Calculated properties

Ga5P3As2 (Cm), (010) surface, 5.9 Å film by r2SCAN -> electron affinity 4.88 eV
NiIrO₄ (I4₁md), (110) face, film 4.4 angstroms in thickness by r2SCAN (remark: doubtful: the cell isn't fully relaxed) -> electron affinity 6.18 eV
ZnMgTe₂ (Pna2₁), (010) face, film 17.7 angstroms in thickness by PBEsol+D3(BJ) -> electron affinity 3.16 eV
PbLi₂Na₂Sb₂, film, in (101̄1) orientation,, film thickness ~8 Å, plane indexed on the ordered lattice by HSE06 -> electron affinity 3.17 eV
CuSO₄ (cupric sulfate) (P4̄2c), (101) face, film 7.9 angstroms in thickness by r2SCAN -> electron affinity 6.76 eV
Zn₂HgSe₂Te (P3m1), (112̄0) face, film 6.3 angstroms in thickness by PBEsol -> electron affinity 4.11 eV
AcCN2F (P21/m), (010) surface, 8.2 Å film by PBEsol -> electron affinity 1.23 eV
Zn₂Cd₃Se₂Te₃ (Imm2), (100) face, film 8.7 angstroms in thickness by HSE06 -> electron affinity 3.64 eV